Within PBE+D3(BJ), a two-dimensional crystal of BiInPBr is found to have an E<sub>form</sub> of -0.22 eV per atom. Within DFT (PBE), Sn<sub>2</sub>CuAu (space group No. 51) is found to have a cell volume per atom of 21.7 A^3/atom. Al<sub>3</sub>PSb<sub>2</sub> (space group No. 44) was studied in PBE+D3(BJ) (remark: doubtful: it includes the strain energy of another functional's geometry), where its E<sub>form</sub> equals -0.21 eV per atom. Zr<sub>4</sub>CN<sub>3</sub> (space group No. 12) was studied in r2SCAN meta-GGA, where its cell parameter a equals 10.84 Å, its length of lattice vector b equals 3.266 Å, its c lattice constant equals 5.659 Å, its D<sub>calc</sub> equals 7.053 g/cm3, its ⟨d<sub>NN</sub>⟩ equals 2.296 Å and its β angle of the conventional unit cell equals 99.97 degrees. Within r2SCAN meta-GGA, antiperovskite Mn3GaC (space group Pm-3m) is found to have a magnetic moment of 1.29 μB per atom. Measurements on it find a saturation moment per atom of 0.852 μB (cubic perovskite, ferromagnetic cubic phase). Al<sub>2</sub>Ga<sub>2</sub>SiCO<sub>2</sub> (space group No. 156) (1 + 1 superlattice) was studied in DFT (PBEsol), where its cell volume per atom equals 14.0 A^3/atom. A sheet of Zn2PBr (two layers, turned 180°, Br over P) was studied in revPBE+D3(BJ) (remark: doubtful), where its ionization potential equals 4.18 eV. MgNa<sub>2</sub>GeO<sub>4</sub> (space group No. 12) was studied in HSE06@PBE, where its calculated E<sub>gap</sub> equals 4.50 eV.